Simulation summary

Calculations on a dilute Cu solute in Fe2AlB2 [Cmmm] with r²SCAN (remark: it replaces Al; with a chemical potential of -0.51 eV for the replaced atom) yield a heat of solution from its element of 0.62 eV.
Calculations on a dilute Bi solute in Sr3Ir4Ga4 [I-43m] with r²SCAN (remark: it replaces Ga; with a chemical potential of -1.1 eV for the replaced atom) yield a heat of solution from its element of -0.11 eV.
Calculations on a dilute Zr solute in orthorhombic CoSe2 [Pnnm] with r²SCAN (remark: it replaces Co; with a chemical potential of -1.01 eV for the replaced atom) yield a heat of solution from its element of -1.94 eV.
Calculations on a dilute Ga solute in alpha-Ta2C [P-3m1] with r²SCAN (remark: it replaces Ta; with a chemical potential of -0.64 eV for the replaced atom) yield a heat of solution from its element of 2.17 eV.
Calculations on a dilute Ba solute in L10 MnPd [P4/mmm] with r²SCAN (remark: it replaces Mn; with a chemical potential of -0.74 eV for the replaced atom) yield a heat of solution from its element of 2.90 eV.
With r2SCAN+rVV10, we obtain for a dilute Ge solute in WTe2 (tungsten telluride) [Pmn21] (remark: it replaces Te; with a chemical potential of -0.17 eV for the replaced atom) a heat of solution from its element of 0.66 eV.
With r²SCAN, we obtain for a dilute Se solute in Fe2P-type palladium silicide (remark: it replaces Si; with a chemical potential of -1.28 eV for the replaced atom) a heat of solution from its element of -0.09 eV.
Calculations on a dilute Co solute in W2C (tungsten semicarbide) [P-31m] with r²SCAN (remark: it replaces W; with a chemical potential of 0.0 eV for the replaced atom) yield a heat of solution from its element of 0.78 eV.
Calculations on a dilute Sr solute in Bi8Se9 [R-3m] with r2SCAN+rVV10 (remark: it replaces Bi; with a chemical potential of 0.0 eV for the replaced atom) yield a heat of solution from its element of -3.81 eV.
With r²SCAN, we obtain for a dilute Ge solute in L10 iron palladium [P4/mmm] (remark: it replaces Fe; with a chemical potential of -0.02 eV for the replaced atom) a heat of solution from its element of -0.60 eV.
With r²SCAN, we obtain for a dilute P solute in Cr5Si3 [I4/mcm] (remark: it replaces Si; with a chemical potential of -0.35 eV for the replaced atom) a heat of solution from its element of -0.80 eV.
With r2SCAN+rVV10, we obtain for a dilute Co solute in antiperovskite Ba3SnO [Pm-3m] (remark: it replaces Sn; with a chemical potential of -2.71 eV for the replaced atom) a heat of solution from its element of 1.76 eV.